Calculated properties

According to the study of doping limits (r²SCAN, against HSE06's band edges), CaZrGe2O7 (space group C2) has an upper limit of the Fermi level under n-type doping, measured down from the CBM of 1.50 eV and a p-type doping limit above the VBM of 1.96 eV.
At the RPBE level, the (111) surface of Li2AgSn (space group F-43m) shows a CO adsorption energy using the revised PBE functional of Hammer, Hansen and Nørskov of -0.34 eV.
According to the study of doping limits (r²SCAN+rVV10, against HSE06's band edges), GaSiTe (space group R-3m) has an upper limit of the Fermi level under n-type doping, measured down from the CBM of 0.19 eV and a p-type doping limit above the VBM of -0.80 eV.
According to r²SCAN+D4, Y2C electride (space group R-3m) has a largest atomic magnetic moment of 0.02 μB, a J_s of 0.05 T and an abs((N_↑ − N_↓)/(N_↑ + N_↓)) at E_F of 5 %.
According to r2SCAN, the (130) surface of MgCoAl2 (space group Cmcm) (no spin) has a surface energy per unit area of 1.3 J/m^2.
At the HSE06 level, Cu8Ga7AlO16 (space group P1) shows a calculated bandgap energy of 1.4 eV.
At the r2SCAN level, an interstitial Ga atom in Pt5Ge (platinum germanide) (space group C2/m) (remark: with one Ge atom pushed out of its site) shows a ΔV on adding one Ga atom of 24.8 Å³.
At the r²SCAN+rVV10 level, Hf4SiC2 (space group Cmcm) shows a bulk modulus K of 188 GPa.
According to r2SCAN, intermetallic Fe5Ga3 (space group Fmm2) has a magnetic moment of 1.6 Bohr magnetons per atom.
At the r2SCAN level, intermetallic DyCuPb (space group P63mc) (remark: 4f moments left out) shows a magnetic moment of 0.0 Bohr magnetons per atom.
At the r2SCAN level, intermetallic Fe2Co3Ga (01-12) (space group P-3m1) shows a surface energy per unit area of 2.4 J/m^2.
At the r2SCAN level, ordered Ba1.5Sr1.5SbN (space group P63/mmc) shows a ΔH_f of -1.1 eV atom⁻¹.
At the r²SCAN+rVV10, against HSE06's band edges level, an interstitial N atom in Ag2SnSe3 (silver tin selenide) (space group Cc) shows a donor energy level below the bottom of the conduction band of 0.31 eV, an acceptor ionisation energy (E_A − E_V) of 0.40 eV and an energy separation between the deepest defect level and the nearest band edge of 0.31 eV.
At the r²SCANh level, TiSn7O16 (titanium tin oxide) (space group C2) shows a calculated bandgap energy of 3.6 eV.
At the G₀W₀@r²SCAN (with r²SCAN's spin-orbit coupling added) level, Nb3TeBr3Cl4 (space group P3m1) shows a calculated direct QP gap (G₀W₀+SOC) of 1.66 eV and a calculated G0W0+SOC direct–fundamental gap difference of 0.00 eV.
According to r²SCAN+rVV10, LiLa2Ge3 (lithium lanthanum germanide) (space group Fmmm) has a magnetic moment of 0.0 Bohr magnetons per atom.
According to the study of adsorption in BEEF-vdW (on RPBE's structures), a (001)-oriented surface of Ta3Mo3N4 (tantalum molybdenum nitride) (space group P4mm) has a BEEF-vdW uncertainty in the adsorption energy of CO of 0.14 eV.
At the HSE06 level, marcasite LiO2 (space group Pnnm) shows a calculated smallest valence-to-conduction band separation at the same k-point of 2.38 eV.
According to r2SCAN, the (21-31) surface of CaRh3B2 (space group P6/mmm) has a surface energy per unit area of 2.0 J/m^2.
At the r2SCAN level, intermetallic W31Ag (111) (space group Fm-3m) shows a surface energy per unit area of 3.5 J/m^2.
At the r2SCAN level, Sc2(CN2)3 (space group R-3c) (remark: without LO-TO splitting) shows a top zone-centre optical mode of 2275 cm⁻¹.
At the r²SCAN+rVV10 level, intermetallic Ta3Al (111) (space group Pm-3n) shows a surface energy per unit area of 2.6 J/m^2.
According to r2SCAN, the (11-23) surface of Mg4NiRh3 (space group R-3m) (no spin) has a workfunction of 3.9 eV.
According to RPBE, ZrPd5Si (space group P4/mmm) has an OH adsorption energy using the revised PBE functional of Hammer, Hansen and Nørskov of -0.93 eV and a H adsorption energy minus OH adsorption energy (RPBE) of 0.63 eV.